Calculated properties

| Crystal | Symmetry | Theory | Remark | Energy of formation [eV/atom] |
|---|---|---|---|---|
| MAX-phase chromium aluminum carbide | - | DFT (PBEsol) | - | -0.24 |
| WTa$_{4}$C$_{4}$ | #87 | OFR2 | doubtful: it includes the strain energy of another functional's geometry | -0.60 |
| Al$_{2}$W$_{5}$C$_{3}$ | #166 | DFT (r2SCAN) | - | 0.08 |
| Rh2MnSe6 | C2/m | DFT (PBEsol) | - | -0.44 |
| Bi$_{3}$InSe$_{2}$Te$_{4}$ | #44 | PET-MAD-S 1.6 (machine-learned potential) | - | -0.15 |
| Sr3Au2Zn2As4 | P-3m1 | PET-MAD-S 1.6 (machine-learned potential) | - | -0.93 |
| Al$_{2}$LuMg$_{3}$N$_{3}$O$_{3}$ | #12 | DFT (PBEsol) | - | -2.00 |
| TaW3Te8 | P-6m2 | DFT (r2SCAN) | doubtful: it includes the strain energy of another functional's geometry | -0.18 |
| Sc$_{2}$SeTe$_{2}$ | #166 | RPA@r²SCAN | - | -1.50 |
| AlFe$_{7}$N$_{2}$ | #123 | PET-OMat-S (machine-learned potential) | - | -0.17 |
| Mo$_{5}$AlTi | #42 | MACE-MPA-0 (machine-learned potential) | - | -0.08 |
| Pd$_{3}$Ir | #221 | DFT (PBEsol) | - | 0.14 |
| Co$_{10}$MoNb | #148 | r²SCAN-L | doubtful: it includes the strain energy of another functional's geometry | 0.09 |
| Ga$_{2}$NiCoCa | #131 | hybrid DFT (HSE06) | doubtful: it includes the strain energy of another functional's geometry | -0.21 |
| Co$_{2}$FeTe$_{4}$ | #12 | PET-OMat-S (machine-learned potential) | - | -0.12 |
| ordered Hf$_{0.5}$Zr$_{0.5}$SnS$_{2}$Se$_{2}$ | #12 | BEEF-vdW | doubtful: it includes the strain energy of another functional's geometry | -0.87 |